formula  space group  method  remark  dilute-limit residual resistivity increase per at.% of excess Sc, off-stoichiometry accommodated by vacancies on the Si sublattice [uOhm cm]
ScSi  Cmcm  RPBE + defect scattering theory  not checked against measurements; it's magnetic in only some functionals  103